NiFe3 (R-3m) | PBEsol | calculated band gap 0.00 eV
Sn4Zn4Se7Te (P3m1), on the lattice of Hg4Zn4Se7Te | r2SCAN | calculated band gap 0.00 eV
Ti3Nb4N7 (R-3m) | GAM | calculated band gap 0.00 eV
LaYSi2O7 (C2/m), C2 atomic arrangement with 67% mixed pairs | MN12-SX | calculated band gap 6.00 eV